formula  space group  functional  B_0 [GPa]
Hg4ZnS4Te  I-4  HSE  56
SrBa2TeS2  Cm  PET-OMat-S (machine-learned potential)  36
ZrSi4C2Ge3  Imm2  MACE-MPA-0 (machine-learned potential)  80
Hg2Be2Se3Te  R3m  N12  51
Pb2Cu2ScCa  P-3m1  MACE-MPA-0 (machine-learned potential)  51
AlCuSc2  P4/mmm  PET-OMat-S (machine-learned potential)  81
Zn2Hg3Se5  R3m  PET-MAD-S 1.6 (machine-learned potential)  51
PbNb5  Cmmm  GGA-PBEsol  169
PbFe6Si  P4/mmm  PET-OMat-S (machine-learned potential)  114
Fe9Ge  C2/m  PET-OMat-S (machine-learned potential)  139
AlCoMnTa  F-43m  GGA-PBEsol  229
Pt2Sr3BaI2  Pm  GGA-PBEsol  32